DFT results

We ran AM05 on TiGeSiO6 (P2) (remark: doubtful: it includes the strain energy of another functional's geometry) and found that its heat of formation is -2.4 eV/atom.